crystal, case, functional, remark, thermodynamically stable charge state for EF at the Al₀.₂₅Ga₀.₇₅N valence band maximum [e], stable charge state for the Fermi level at the Al₀.₂₅Ga₀.₇₅N conduction band minimum [e]
"•N≡Al2Ga dangling bond with an added F, near the interface of SiO₂ on polar-face Al₀.₂₅Ga₀.₇₅N", "1.0 Å into the Al0.25Ga0.75N from interface 2, the N face, (000-1), of Al0.25Ga0.75N against SiO2", r²SCAN, one site in one model; shallow levels aren't counted; a lower structure may be missing; the passivant doesn't stay bonded at the defect; the defect moves or rebonds away from this site, 0.00, -2